First-principles data

zinc-blende InAs (space group F-43m), Pd on In's site
functional: HSE06
remark: this charge state isn't settled
distance from the Pd atom to its nearest neighbour, As (charge +1): 2.43 Å
displacement of the Pd atom from the lattice site (charge +1): 0.16 Å

zincblende gallium arsenide, palladium at an interstitial site (Pdᵢ)
functional: HSE06
remark: this charge state isn't settled
distance from the Pd atom to its nearest neighbour, As (charge +1): 2.47 Å